Formula & System & Functional & Remark & Result \\
\hline
bare (110) face of RuAl & surface Ru atom (bonded to 6 Al and 4 Ru, and to Cl of the adsorbate; 0.1 Å above the adsorbate-free surface's top heavy atom; one of 2 alike) beside intact adsorbed SiMeCl3, θ = 1.00 nm⁻² & r2SCAN ΔSCF on r2SCAN+rVV10 geometries & its lab check passed, but had no case like this; its calibration, in a metal, may not carry over; at best metastable, as a reacted form is lower & BE(Ru 3d5/2) relative to the Fermi edge with single-line experimental calibration 278.66 eV \\
bare Ru(0001) & surface Ru atom (bonded to H and 9 Ru, and to N of the adsorbate; 0.1 Å above the adsorbate-free surface's top heavy atom) beside the adsorbed product of the step NH2* → NH* + H* (earlier: NH2 is adsorbed alone), coverage 0.99 per nm² & RPBE ΔSCF on r2SCAN+rVV10 geometries & the product may have lower forms & BE(Ru 3d5/2) relative to the Fermi edge with single-line experimental calibration 279.93 eV; E$_B$(Ru 3d5/2) − E$_B$(substrate Ru 3d5/2) -0.07 eV \\